Computed values

ordered Cs0.75K0.25HfTe2 [#160] was studied in LDA (remark: doubtful: it includes the strain energy of another functional's geometry), where its ΔH_mix relative to KHfTe2 (R3m) and CsHfTe2 (R3m) equals 7.754 meV atom⁻¹.